First-principles data

CCSD(T) at the basis limit run on CF2 + H3Si–SiH3 insertion reaction finished: insertion barrier height = 59.85 kJ mol⁻¹, reaction energy E_rxn = -191.73 kJ mol⁻¹, ET − ES of the attacking species = 242.27 kJ mol⁻¹
CCSD(T) at the basis limit run on B(OH) + H3Si–GeH3 insertion reaction finished: insertion barrier height = 65.11 kJ mol⁻¹, reaction energy E_rxn = -166.75 kJ mol⁻¹, ET − ES of the attacking species = 299.75 kJ mol⁻¹
CCSD(T) at the basis limit run on Al(GeH3) + H3Si–SiH2Cl insertion reaction finished: insertion barrier height = 27.25 kJ mol⁻¹, reaction energy E_rxn = -121.53 kJ mol⁻¹
CCSD(T) at the basis limit run on AlF + H3Si–SH insertion reaction finished: insertion barrier height = 89.87 kJ mol⁻¹, reaction energy E_rxn = -116.11 kJ mol⁻¹
CCSD(T) at the basis limit run on AlH + H3Si–PH2 insertion reaction finished: insertion barrier height = 41.86 kJ mol⁻¹, reaction energy E_rxn = -144.78 kJ mol⁻¹
CCSD(T) (Psi4, basis: cc-pV(T+d)Z) run on SiH2 + H3C–SiH2CH3 insertion reaction finished: insertion barrier height = 51.25 kJ mol⁻¹
CCSD(T) at the basis limit run on SiHCl + H3Si–SiHCl2 insertion reaction finished: insertion barrier height = 23.65 kJ mol⁻¹, reaction energy E_rxn = -188.85 kJ mol⁻¹
CCSD(T) at the basis limit run on the insertion of SiCl(OH) into H3Si-SiH3 finished: insertion barrier height = 102.45 kJ mol⁻¹, reaction energy E_rxn = -116.33 kJ mol⁻¹, ET − ES of the attacking species = 261.64 kJ mol⁻¹
CCSD(T) at the basis limit run on Al(SH) + H3Si–GeH3 insertion reaction finished: insertion barrier height = 91.33 kJ mol⁻¹, reaction energy E_rxn = -104.37 kJ mol⁻¹, ET − ES of the attacking species = 232.27 kJ mol⁻¹
CCSD(T) at the basis limit run on BBr + H3Si–SiH2Cl insertion reaction finished: insertion barrier height = 21.03 kJ mol⁻¹, reaction energy E_rxn = -231.39 kJ mol⁻¹
CCSD(T) at the basis limit run on GaF + H3Si–SiH3 insertion reaction finished: insertion barrier height = 200.64 kJ mol⁻¹, reaction energy E_rxn = -1.79 kJ mol⁻¹, ET − ES of the attacking species = 397.92 kJ mol⁻¹
CCSD(T) at the basis limit run on CHCl + H3Si–SiH3 insertion reaction finished: insertion barrier height = 4.06 kJ mol⁻¹, reaction energy E_rxn = -383.92 kJ mol⁻¹, ET − ES of the attacking species = 30.59 kJ mol⁻¹